{"formula": "hexagonal HfSe₂ (hafnium diselenide)", "sg": "P6₃/mmc, no. 194", "case": "2D sheet, 3-layer", "xc": "DFT-r2SCAN", "conduction band minimum below the vacuum level [eV]": 5.63}
{"formula": "LiOH", "sg": "P4/nmm", "case": "sheet, 3 layers", "xc": "DFT-PBE", "ionization energy [eV]": 4.88}
{"formula": "monoclinic ordered Sn₀.₅Ge₀.₅Se", "sg": "P2₁/m, no. 11", "case": "2D sheet, 2-layer", "xc": "HSE06@PBE", "calculated bandgap energy [eV]": 1.10}
{"formula": "ZrHfSi2", "sg": "P21/m", "case": "(010) surface, 5.6 Å film", "xc": "DFT-PBEsol", "work function φ [eV]": 3.84}
{"formula": "Janus SnSSe", "sg": "P3m1", "case": "sheet, 4 layers", "xc": "PBE+D3(BJ)", "remark": "doubtful", "ionization energy [eV]": 6.34}
{"formula": "trigonal HfTe₂ (hafnium ditelluride)", "sg": "P-3m1, no. 164", "case": "2D sheet, 2-layer", "xc": "DFT (LDA)", "work function φ [eV]": 4.96}
{"formula": "monoclinic YGaAlN₃", "sg": "P2₁, no. 4", "xc": "rev-vdW-DF2", "average volume per atom [Å^3/atom]": 13.0}
{"formula": "trigonal InGaPSb", "sg": "P3m1, no. 156", "case": "(11-20) face, t_film = 4.2 Å", "xc": "DFT-PBE", "ionization energy [eV]": 5.24}
{"formula": "FePb2TaO6", "sg": "Fm-3m", "case": "Mg substituting for Fe, 1 in 4", "xc": "WC", "remark": "doubtful: it includes the strain energy of another functional's geometry", "substitution energy E_sub [eV]": -1.72}
{"formula": "rhombohedral NiPt", "sg": "R-3m, no. 166", "case": "(11-20) face, t_film = 9.5 Å", "xc": "DFT-PBE", "specific surface energy [J/m2]": 1.98}
{"formula": "FeB-type hafnium monosilicide", "xc": "DFT-PBEsol", "DOS near E_F (about ±0.2 eV) [states/eV per atom]": 0.222}
{"formula": "trigonal TiMoS₂Se₂", "sg": "P3m1, no. 156", "case": "neutral vacancy on the S sublattice (next to 3 Ti), 24 atoms per supercell", "xc": "DFT (LDA)", "DOS near E_F (about ±0.4 eV) [states/eV per atom]": 0.293}
{"formula": "YIn2Cu3O6", "sg": "C2/m", "case": "(010) surface, 10.1 Å film", "xc": "DFT-PBE", "conduction band minimum below the vacuum level [eV]": 3.83}
{"formula": "hexagonal YCd₂", "sg": "P6/mmm, no. 191", "case": "(11-20) face, t_film = 12.4 Å", "xc": "WC", "DOS near E_F (about ±0.2 eV) [states/eV per atom]": 0.978}
{"formula": "cubic TiTaRe₂", "sg": "Fm-3m, no. 225", "case": "(110) face, t_film = 8.9 Å", "xc": "DFT-r2SCAN", "DOS near E_F (about ±0.2 eV) [states/eV per atom]": 0.760}
{"formula": "orthorhombic TiSiO₄ (titanium orthosilicate)", "sg": "Pmn2₁, no. 31", "case": "(100) face, t_film = 8.5 Å", "xc": "DFT-PBE", "calculated minimum direct energy gap [eV]": 2.178}